Computed values

1. thermal ALD of Ir on Ir(111) from IrF6, then chd, doses: 10 Pa for 2 s then 100 Pa for 10 s, with 5 s purges, chd: 1,3-cyclohexadiene: a mean-field microkinetic model on RPBE//rev-vdW-DF2 (worse than guessing on published processes) (remark: this model missed its lab check; etching; that may be false, as this functional puts deposition too far uphill; etching may be this functional's error) net areal density of Ir atoms added per cycle at 400 °C -4.3 atoms/nm²
2. AB-type thermal ALD process (A = Ir(Me-amd)(CO)₂, B = SiH₂Cl₂) for IrSi on Si-terminated IrSi(011) in the b < a < c setting, doses: 10 Pa for 2 s then 100 Pa for 10 s, with 5 s purges, Me-amd: N,N'-dimethylacetamidinate: a mean-field microkinetic model on optB88-vdW//rev-vdW-DF2 (worse than guessing on published processes) (remark: this model missed its lab check; growth from the precursor alone may be false; the precursor already loosens a ligand as it lands; the model has no sink for the precursor's carbon, so any that stays limits growth; unlimited, CVD-like growth from an endless supply of gas, off the film's composition, with solid C favoured) net areal density of Ir atoms added per cycle at 300 °C 420 atoms/nm², net areal density of Si atoms added per cycle at 300 °C 0.92 atoms/nm², net areal density of Ir atoms added per cycle at 400 °C 13000 atoms/nm², net areal density of Si atoms added per cycle at 400 °C 16 atoms/nm²